Simulation summary

Cs4Co2W2N7 (P-1) by DFT-r2SCAN => bulk elastic modulus 40 GPa
Rh2AcSi2 (I4/mmm) by DFT-r2SCAN => bulk elastic modulus 108 GPa
TmFe2Si2 (I4/mmm) by DFT-r2SCAN => bulk elastic modulus 135 GPa
LiPt (R-3m) by DFT-r2SCAN => bulk elastic modulus 126 GPa
Tl2SrTi2O6 (I4/mmm) by DFT-PBEsol => bulk elastic modulus 57 GPa
Mg29Y4Li3 (P3m1) by DFT-r2SCAN => bulk elastic modulus 36 GPa
Zr2O2SeS (P4/nmm) by r2SCAN+rVV10 => bulk elastic modulus 79 GPa
Co2BaSi2 (Pnma) by DFT-r2SCAN => bulk elastic modulus 57 GPa
MgNaSb (F-43m) by r2SCAN+rVV10 => bulk elastic modulus 36 GPa
Mn2YSi2 (I4/mmm) by DFT-r2SCAN => bulk elastic modulus 128 GPa
Pt2FeV (Pmmn) by DFT-r2SCAN => bulk elastic modulus 208 GPa
Y3SiN4F (I4/mcm) by DFT-r2SCAN => bulk elastic modulus 178 GPa
HfAl4CSe6 (F-43m) by DFT-r2SCAN => bulk elastic modulus 76 GPa
beta-YF3-type LuF3 by DFT-r2SCAN => bulk elastic modulus 80 GPa
LaSrAsTe (R3m) by r2SCAN+rVV10 => bulk elastic modulus 50 GPa
VFe3B4 (Pmm2) by DFT-r2SCAN => bulk elastic modulus 248 GPa
Zn3Zr (Fm-3m) by DFT-r2SCAN => bulk elastic modulus 109 GPa
InLi3N2 (Ia-3) by DFT-r2SCAN => bulk elastic modulus 95 GPa
InGaTa4Te4 (P2/m) by DFT-r2SCAN => bulk elastic modulus 20 GPa
Ir2Nb9N8 (R3m) by DFT (LDA) => bulk elastic modulus 340 GPa
HgTa28Te4Se4 (P4mm) by r2SCAN+rVV10 => bulk elastic modulus 51 GPa
Ta8RbC4Se8 (P-3m1) by DFT-r2SCAN => bulk elastic modulus 44 GPa
Zn2CuErO4 (P-3m1) by DFT-r2SCAN => bulk elastic modulus 138 GPa
Ga3MgLa3Ge2O14 (P321) by DFT-r2SCAN => bulk elastic modulus 121 GPa